DFT results

## Ag8 Cd4 Ge3 Pd1 Se4 Te12 in Cm, monoclinic, (010)-oriented surface
r²SCAN+rVV10 results
remark: perhaps lowered by a distortion
surface energy: 0.41 J/m2

## Rh2 Sb1 Sr2 in C2/c, monoclinic, (110)-oriented surface
DFT-r2SCAN results
surface energy: 0.87 J/m2

## Si4Se3S in Pmn21, (100) surface
DFT-r2SCAN results
remark: perhaps lowered by a distortion
surface energy: 0.09 J/m2

## Ge3 S2 Te1 in C2/m, monoclinic, (001)-oriented surface
r²SCAN+rVV10 results
surface energy: 0.13 J/m2

## Mn1 O3 Zr1 in R3c, rhombohedral, (0001)-oriented surface
r²SCAN+U results
surface energy: 1.51 J/m2

## Ag1 Ho1 Te2 in P-42_1m, tetragonal, (101)-oriented surface
DFT-r2SCAN results
surface energy: 0.48 J/m2

## Bi4 Nd5 Te1 in I4/m, tetragonal, (100)-oriented surface
r²SCAN+rVV10 results
surface energy: 0.85 J/m2

## Hf1 Mo2 Nb6 in C2/m, monoclinic, (10-1)-oriented surface
DFT-r2SCAN results
surface energy: 2.38 J/m2

## CoTi7(CO3)16 in P-1, (-111) surface
DFT-r2SCAN results
remark: may be polar
surface energy: 0.43 J/m2

## Hf2ZrAs in Cmcm, (001) surface
DFT-r2SCAN results
surface energy: 1.96 J/m2

## Bi4As3S in Pm, (100) surface
r²SCAN+rVV10 results
surface energy: 0.40 J/m2

## TaNi3 in Pmmn, (001) surface, no spin
r²SCAN+rVV10 results
surface energy: 2.78 J/m2

## C1 Mg2 Ni4 in I4_1/amd, tetragonal, (116)-oriented surface, without spin polarization
DFT-r2SCAN results
surface energy: 1.69 J/m2

## La4CoO8 in Cmmm, (021) surface
DFT-r2SCAN results
surface energy: 0.85 J/m2

## Ni15 Si24 Ti1 in P3m1, trigonal, (0001)-oriented surface, without spin polarization
DFT-r2SCAN results
surface energy: 1.51 J/m2

## CoPt3 in Pm-3m, (111) surface
r²SCAN+rVV10 results
surface energy: 2.12 J/m2

## Nb7 Zn6 in R-3m, rhombohedral, (01-12)-oriented surface
DFT-r2SCAN results
surface energy: 2.05 J/m2

## In1 Ta2 Ti2 in R-3m, rhombohedral, (10-14)-oriented surface
DFT-r2SCAN results
surface energy: 2.02 J/m2

## O4 Sn1 Sr2 in Cmce, orthorhombic, (010)-oriented surface
DFT-r2SCAN results
surface energy: 0.81 J/m2

## Ho1 Rh2 Si2 in I4/mmm, tetragonal, (104)-oriented surface
DFT-r2SCAN results
surface energy: 1.82 J/m2

## Ag1 Al1 Mg2 S4 in I-42m, tetragonal, (110)-oriented surface
DFT-r2SCAN results
surface energy: 0.64 J/m2

## K2WO4 in C2/m, (11-1) surface
DFT-r2SCAN results
surface energy: 0.28 J/m2

## Ti2CdC MAX phase, (10-10)-oriented surface
DFT-r2SCAN results
surface energy: 1.85 J/m2

## I3 La3 Pt1 in I4_132, cubic, (310)-oriented surface
r²SCAN+rVV10 results
surface energy: 0.58 J/m2

## Ga1 N2 Y1 in Pna2_1, orthorhombic, (210)-oriented surface
DFT-r2SCAN results
surface energy: 1.39 J/m2

## Ca1 In2 in P6_3/mmc, hexagonal, (10-12)-oriented surface
r²SCAN+rVV10 results
surface energy: 0.92 J/m2

## CdC2N4H8S2Br2 in Pnma, orthorhombic, (210)-oriented surface
r²SCAN+rVV10 results
surface energy: 0.19 J/m2

## Ni5 Rh4 in I4/mmm, tetragonal, (101)-oriented surface
DFT-r2SCAN results
surface energy: 2.39 J/m2

## Fe2 Ni1 in Cmcm, orthorhombic, (131)-oriented surface
DFT-r2SCAN results
surface energy: 2.23 J/m2

## Cd1 Cs1 Dy1 Te3 in Cmcm, orthorhombic, (041)-oriented surface
r²SCAN+rVV10 results
surface energy: 0.40 J/m2

## OsGe2 in C2/m, (20-1) surface
DFT-r2SCAN results
surface energy: 1.21 J/m2

## NaPd3B in Pm-3m, (110) surface
DFT-r2SCAN results
surface energy: 1.38 J/m2